Computed values

formula; space group; method; remark; result; measured
rhombohedral YAlO3; #167; GGA-PBEsol; doubtful: it includes the strain energy of another functional's geometry; formation energy -3.47 eV/atom; YAlO3 (perovskite, Pnma): formation enthalpy -1813.4 kJ/mol (298 K)
rhombohedral ordered FeGe0.25Si0.75; #146; GGA-PBE; -; V/N 11.4 Å3/atom; -